DFT results

interfacial O in the Ir(111)/N-TaN(0001) coincidence interface (N-terminated TaN, WC structure type), 1 solute per 1.02 nm², 16:13 surface unit cell match, twist angle 13.9°, TaN strain 2.7% and 2.7%; RPBE (remark: not checked against measurements; an idealized interface, with no sites tried inside the TaN); E_seg,min (from a bulk Ir substitutional site, negative if bound): -2.07 eV
Al-doped Ir Σ5 (310)[001] symmetric tilt grain boundary (fcc), Ir-site substitution, d = 2.3 Å from the GB plane, GB area per solute 0.94 nm²; r2SCAN (remark: this method missed its lab check); segregation energy relative to a substitutional site in bulk Ir (negative = favorable segregation): 0.00 eV
W at the Ir(111)/TiN(111) coincidence interface with Ti-terminated TiN, 1 solute per 1.02 nm², 16:13 surface unit cell match, twist angle 13.9°, TiN strain 0.8% and 0.8%; PBEsol (remark: not checked against measurements; an idealized interface, with no sites tried inside the TiN); E_seg,min (from a bulk Ir substitutional site, negative if bound): 0.18 eV
P-doped Ir(111)/bcc Ta(110) coincidence interface, one solute per 0.77 nm² of interface, lattice-matched at 6:5 surface cells with a 19.5° twist, mismatch strain of 0.8% and -1.3% taken up by Ta; r2SCAN (remark: not checked against measurements; an idealized interface, with no sites tried inside the Ta); E_seg,min (from a bulk Ir substitutional site, negative if bound): -1.35 eV